DFT results

OCHCH2CO adsorbate on Ir(100)
functional: rev-vdW-DF2
remark: this method missed its lab check
energy of formation from H2O(g), CH4(g) and H2(g): 2.97 eV

Rh(CH2CHCHCH2)Cp adsorbed on Rh(111) precovered with 5.7 NH per nm², 1.57 nm² cell
functional: r2SCAN+rVV10//rev-vdW-DF2
remark: the same calculation in rev-vdW-DF2 missed its lab check on clean surfaces; the slab's lower magnetic state isn't used
formation energy (against Rh(CH2CHCHCH2)Cp(g)): -1.47 eV
adsorption energy penalty vs. the clean surface (positive = weaker binding): 1.82 eV

CH3C(CH)OH on the (001) face of Al/Cu-terminated η2-CuAl in the b < c < a setting
functional: r2SCAN+rVV10//rev-vdW-DF2
remark: the same calculation in rev-vdW-DF2 missed its lab check; some starts fell apart, so it may be short-lived
energy of formation from CH4(g), H2O(g) and H2(g): 2.74 eV

cyclo-[C(CHCH2)CHCHCHCH] on Al-terminated NiAl(100)
functional: RPBE//rev-vdW-DF2
remark: the same calculation in rev-vdW-DF2 missed its lab check
formation energy relative to CH4(g) and H2(g): 7.27 eV

hydrogen adatom on Si-terminated CoSi2(111) bearing 10.8 preadsorbed hydrogen atoms per square nanometre, in-plane cell area 1.12 nm²
functional: r2SCAN+rVV10//rev-vdW-DF2
remark: the same calculation in rev-vdW-DF2 missed its lab check on clean surfaces
energy of formation from H2(g): -0.33 eV
adsorption energy penalty vs. the clean surface (positive = weaker binding): 0.17 eV

V_Si near the interface of SiO2 on the 4H polytype of SiC, (1-100) face, 3.8 Å into the 4H-SiC from interface 2, at a site bonded to 4 C, Fermi level at the VBM of 4H-SiC, against Si
functional: r2SCAN
remark: one site in one model; not checked against measurements
E^f (q = -1): 8.62 eV
E^f (q = -2): 10.63 eV
E^f (q = -3): 13.14 eV
E^f (q = -4): 16.10 eV